Simulation summary

LDA predicts that IrRuO<sub>4</sub> (No. 113) has a DOS within ~0.4 eV of E<sub>F</sub> of 0.492 states/eV per atom. r2SCAN+D3(BJ) predicts that tin substituting for indium (site 3 of 3) in In<sub>3</sub>Ag<sub>7</sub> (No. 156) (with 16.7% tin) has a DOS within ~0.4 eV of E<sub>F</sub> of 0.305 states/eV per atom. RPBE gives a neutral molybdenum vacancy (site 1 of 2) in MoN (molybdenum mononitride) (No. 194) (calculated in a cell of 32 atoms) a DOS within ~0.4 eV of E<sub>F</sub> of 0.377 states/eV per atom. PBE gives Mo<sub>2</sub>SbS<sub>2</sub> (No. 11) a DOS within ~0.4 eV of E<sub>F</sub> of 0.336 states/eV per atom. SCAN gives BiCuOTe (No. 129) a DOS within ~0.4 eV of E<sub>F</sub> of 0.125 states/eV per atom. r²SCAN gives Zn<sub>5</sub>Pd<sub>5</sub>YLa (No. 156) a DOS within ~0.4 eV of E<sub>F</sub> of 0.400 states/eV per atom. r2SCAN+rVV10 predicts that a neutral niobium interstitial in SnNbS<sub>3</sub>Se (No. 156) (calculated in a cell of 24 atoms) has a DOS within ~0.4 eV of E<sub>F</sub> of 0.515 states/eV per atom. PBEsol predicts that a neutral vanadium vacancy in VScSi<sub>2</sub>S<sub>2</sub> (No. 99) (calculated in a cell of 24 atoms) has a DOS within ~0.4 eV of E<sub>F</sub> of 0.358 states/eV per atom. r²SCAN gives neutral antisite cesium on the rubidium sublattice in AgRbCs<sub>2</sub>F<sub>6</sub> (No. 225) (calculated in a cell of 40 atoms) (remark: doubtful: the average over energy may be far from the value at the Fermi level itself, and can even change the other way) a DOS within ~0.4 eV of E<sub>F</sub> of 0.533 states/eV per atom. optB86b-vdW gives AlTiO3 (R3c) a DOS within ~0.4 eV of E<sub>F</sub> of 0.507 states/eV per atom, a spin polarization around the Fermi energy of 92.32 % and a maximum spin magnetic moment on a single atom of 0.909 μB. WC gives AlZrN<sub>2</sub> (No. 164) a DOS within ~0.4 eV of E<sub>F</sub> of 0.243 states/eV per atom. PBE+D3(BJ) gives a neutral tellurium vacancy (site 5 of 6) in InSb<sub>3</sub>Te<sub>6</sub> (No. 8) (calculated in a cell of 30 atoms) a DOS within ~0.4 eV of E<sub>F</sub> of 0.306 states/eV per atom.